Simulation summary

r2SCAN gives rubidium zinc oxide (Rb2ZnO2) (No. 72) (in the K2ZnO2 lattice) an average nearest-neighbour interatomic distance of 2.247 Å and a Rb-site bond length averaged over the 10 nearest neighbours of 2.975 Å. r2SCAN gives strontium lanthanum zirconium oxide (SrLaZr2O6) (No. 121) (in the SrLaTi2O6 lattice) an average nearest-neighbour interatomic distance of 2.086 Å and a Zr-site bond length averaged over the 6 nearest neighbours of 2.012 Å. r2SCAN gives SrZrO2Te (No. 99) a volume of 21.5 Å³ per atom. r2SCAN predicts that GeSi8C (No. 160) has a volume of 18.4 Å³ per atom. MS-B86bl predicts that MgZnO2 (R3m) (+1.2% biaxial strain in the (10-10) plane) has an E(ε) − E(0) of 2.318 meV per atom and a mean biaxial stress (tension positive) of 2.243 GPa. DD-RSH-CAM predicts that Rb2HfF4Cl2 (No. 12) has a calculated lowest direct bandgap of 10.14 eV. r2SCAN predicts that CdZn5S4Se2 (P3m1) has a lowest zone-center optical phonon frequency (negative if imaginary) of 31.42 cm⁻¹, an ε_∞ (isotropic average) of 5.765 and a polarization-averaged long-wavelength refractive index of 2.401. r2SCAN predicts that Cr2In intermetallic (No. 139) has a lowest zone-center optical phonon frequency (negative if imaginary) of 165.4 cm⁻¹.